At the r2SCAN with HSE06 band edges level, a W(i) center in baddeleyite-type hafnium oxide (dopant-favourable growth limit, μ_W − μ_W(elemental) = 0 eV) (remark: a lower state may be missing; not checked against measurements) shows an E_f(q = +2, EF = E_VBM) of -0.42 eV, an E_f(q = +1, EF = E_VBM) of 3.32 eV and an E_f(q = 0, EF = E_VBM) of 7.63 eV.
At the r²SCAN level, an O atom (bonded to 1 In, 1 Ga and 1 Zn; 2.55 Å from the defect) at an O vacancy (charge 0; the missing O was bonded to 1 In, 2 Ga and 1 Zn; nearest metals Ga at 1.5 Å, In at 1.9 Å, Zn at 2.0 Å, Ga at 2.4 Å and In at 3.2 Å) in amorphous InGaZnO_x (In/Ga/Zn molar ratio 2/1/3) (remark: such values missed their lab check; a learned potential made the glass; the sign means little, as η is near 1) shows an electric quadrupole coupling constant C_Q of the O-17 nucleus of 4.34 MHz and a quadrupolar asymmetry parameter ηQ of 0.97.
According to HSE06 on r2SCAN geometries, an O atom (neighbours Ga at 1.86 Å (which has 4 O), In at 2.15 Å (5 O), In at 2.18 Å (4 O); 3.04 Å from the defect) at an O vacancy (charge +1; the missing O was bonded to 2 In and 1 Ga; nearest metals Ga at 1.7 Å, In at 1.9 Å, In at 2.7 Å, Ga at 3.1 Å and Ga at 3.2 Å) in amorphous In-Ga oxide (In:Ga = 1:1) (remark: not checked against measurements; a learned potential made the glass; this form is never the stable one in HSE06) has an oxygen-17 isotropic hyperfine coupling (HFC) of -68.0 MHz, a ¹⁷O hyperfine principal value (smallest in magnitude) of -51.0 MHz, an intermediate-magnitude principal value of the ¹⁷O hyperfine tensor of -51.0 MHz and a principal ¹⁷O hyperfine coupling constant of largest magnitude of -102 MHz.
At the r2SCAN with HSE06 band edges level, a S(Ge) center in germanium (under the most favourable growth conditions for the dopant, Δμ_S = -0.6 eV and Δμ_Ge = 0 eV relative to the elemental phases) (remark: an unsure finite-size correction; not checked against measurements) shows a formation energy ΔEf with the Fermi level at the center of the bandgap of 2.08 eV.
According to r²SCAN, a Ga atom (bonded to 4 O; to 5 O without the defect; 3.19 Å from the defect) at interstitial H (charge -1; as H on metal; nearest metals Ga at 1.7 Å, Ga at 1.8 Å, Ga at 2.6 Å, Ga at 3.2 Å and Ga at 3.4 Å) in amorphous-phase Ga2O3 (remark: such values missed their lab check; a learned potential made the glass; usually not the lowest form at this charge; the sign means little, as η is near 1) has a C_Q (e²qQ/h) of ⁷¹Ga of 18.1 MHz and a quadrupolar asymmetry parameter ηQ of 0.95.
At the r2SCAN+rVV10 level, a rearranged form of amorphous SiO2 with OH, after adsorbing 2.8 HF per nm² (1.45 nm² cell) (remark: a rebuilt layer, which a real surface needn't reach; one patch of a glass that a learned potential made) shows a valence band maximum of the slab's upper half relative to vacuum of -8.51 eV and a conduction band minimum of the slab's upper half relative to vacuum of -2.28 eV.
At the r²SCAN level, an O atom (bonded to 1 In, 1 Ga and 1 Zn; to 2 In, 1 Ga and 1 Zn without the defect; 3.65 Å from the defect) at an O vacancy holding two H (charge 0; as two H on metals; the missing O was bonded to 2 Ga and 1 Zn; nearest metals Ga at 1.9 Å, Zn at 2.1 Å, Ga at 2.2 Å, In at 3.4 Å and Ga at 3.7 Å) in low-density amorphous structure of InGaZnO4 at 5.24 grams per cubic centimetre (remark: such values missed their lab check; a learned potential made the glass) shows an electric quadrupole coupling constant C_Q of the O-17 nucleus of 3.51 MHz and a quadrupolar asymmetry parameter ηQ of 0.23.
According to r2SCAN+rVV10, the reaction [C4H12NSi]* + Ru(tmm)(CO)3 → [C4H12NSi]Ru(tmm)(CO)2* + CO (Ru(tmm)(CO)3 = tricarbonyl(trimethylenemethane)ruthenium) at a full inhibitor layer of bis(dimethylamino)dimethylsilane (bound by SiMe2(NMe2)2 + H* → SiC4H12N* + C2H7N; 3.1 per nm²) on amorphous Ta2O5 with 4.7 OH/nm² (1.27 nm² of surface per supercell) (remark: not checked against measurements; an unconfirmed saddle; one patch of a glass that a learned potential made; the slab has a lower form) has a ΔETS (vs. separated reactants) of 1.39 eV and a reaction barrier from the adsorbed state of 1.83 eV.